## Rb3YF6 [Fm-3m]
HSE results
calculated energy gap: 7.91 eV

## FeCo3Al2 [P-3m1]
r²SCAN results
calculated energy gap: 0.00 eV

## SbSe₂ [C2/m]
DD-RSH-CAM with spin-orbit coupling results
calculated energy gap: 1.25 eV

## MgGa2SiN4 [I-42m]
DD-r2SCANH with spin-orbit coupling results
calculated energy gap: 4.91 eV

## AlSiP₃ [Pnma]
HSE results
calculated energy gap: 0.87 eV

## Mg₄TiN₄ [Cmcm]
r²SCAN results
calculated energy gap: 2.54 eV

## CaMg₂Bi₂ [P3̄m1]
HSE results
calculated energy gap: 1.13 eV

## melilite-type Ba₂MgGe₂O₇
HSE results
calculated energy gap: 5.53 eV

## ZnIn₂TeSe₃ [P2/m]
HSE results
calculated energy gap: 1.47 eV

## Mg₇SiN₆ [Ibam]
GW (G0W0@r2SCAN) results
calculated energy gap: 3.36 eV

## CsZnScS3 [Cmcm]
HSE results
calculated energy gap: 3.22 eV

## Na₃GaS₃ [P2₁/c]
HSE results
calculated energy gap: 3.98 eV